ordered In0.5Ga0.5S0.75Se0.25 (space group P3m1, No. 156) | LDA | hole eff. mass (directional harmonic avg.) 0.530 m0 | isotropic shear modulus μ (Hill approximation) 18.54 GPa | VRH-averaged elastic modulus E 47.10 GPa | C11 94.26 GPa | C12 28.65 GPa
BaSr2HfSn2O9 (space group P3m1) | HSE06 (remark: doubtful) | hole eff. mass (directional harmonic avg.) 1.125 m0
LuGaB2O6 (space group R-3, No. 148) | GGA-PBEsol | hole eff. mass (directional harmonic avg.) 1.780 m0 | isotropic shear modulus μ (Hill approximation) 82.18 GPa | VRH-averaged elastic modulus E 213.5 GPa | C11 353.7 GPa | C12 138.9 GPa
Mg2CdZnTe4 (space group Pmm2) | TASK | hole eff. mass (directional harmonic avg.) 0.406 m0